First-principles data

Formula; Symmetry; System; Method; Result
FePd5; Cmmm; (010) facet; RPBE; "DFT-RPBE adsorption energy E_ads of H -0.31 eV; energy of adsorption of OH (GGA-RPBE) 0.64 eV; H adsorption energy minus OH adsorption energy (RPBE) -0.95 eV"
Zn2VO4; P4122; (001) facet, slab: large; RPBE; DFT-RPBE adsorption energy E_ads of H -0.20 eV
monoclinic NbTe2; -; (001) facet, slab: large; RPBE; "DFT-RPBE adsorption energy E_ads of H 0.40 eV; DFT-RPBE adsorption energy E_ads of Cl 0.07 eV; difference in energy of adsorption (H minus Cl) at the GGA-RPBE level 0.33 eV"
Ta2ZnC; P63/mmc; (0001) facet, slab: large; RPBE; "DFT-RPBE adsorption energy E_ads of H -1.08 eV; DFT-RPBE adsorption energy E_ads of N -2.12 eV; difference in energy of adsorption (H minus N) at the GGA-RPBE level 1.037 eV"